First-principles data

| formula | space group | case | method | remark | work function [eV] |
|---|---|---|---|---|---|
| HfVGa | P4/nmm | (100) surface, 3.7 Å film | HISS | - | 3.77 |
| orthorhombic ScAgGa (100) surface | #71 | 8.9 Å film | r2SCAN meta-GGA | - | 4.33 |
| cubic YPdAuIn (110) surface | #216 | 4.8 Å film | vdW-DF3-opt2 | - | 3.88 |
| monoclinic In$_{5}$As$_{3}$Sb$_{2}$ (100) surface | #12 | 9.3 Å film | HISS+SOC | - | 4.69 |
| tetragonal Sr$_{3}$MgIn$_{2}$ (110) surface | #123 | 5.7 Å film | vdW-DF-cx | - | 1.64 |
| CaLa2Zn | Immm | (010) surface, 10.8 Å film | vdW-DF-cx | - | 1.82 |
| tetragonal CsCo$_{2}$P$_{2}$ (100) surface | #139 | 3.6 Å film | DFT-LDA | - | 4.05 |
| orthorhombic Sc$_{2}$CuSe (110) surface | #63 | 10.8 Å film | HSE06 hybrid DFT | - | 3.01 |
| trigonal Au$_{6}$GeBi$_{2}$ (0001) surface | #164 | 17.4 Å film | HSE06 hybrid DFT | - | 4.62 |
| cubic Cu$_{2}$P (111) surface | #225 | 6.2 Å film | DFT (PBEsol) | - | 5.19 |
| tetragonal Sn$_{4}$SbAs$_{2}$ (101) surface | #121 | 5.2 Å film | HSE06 hybrid DFT | - | 4.51 |
| tetragonal HfTiMnRh (110) surface | #99 | 6.5 Å film | r2SCAN meta-GGA | doubtful | 4.14 |
| tetragonal RhPd$_{5}$ (110) surface | #123 | 7.7 Å film | HSE06 hybrid DFT | - | 5.13 |
| rhombohedral SrIrCuZn (11$\bar{2}$0) surface | #160 | 10.7 Å film | DFT (PBEsol) | - | 3.62 |
| orthorhombic K$_{2}$Ni$_{3}$Se$_{4}$ (010) surface | #70 | 5.2 Å film | r2SCAN meta-GGA | - | 3.45 |
| hexagonal MoRu$_{2}$ (0001) surface | #194 | 6.5 Å film | WC | - | 4.83 |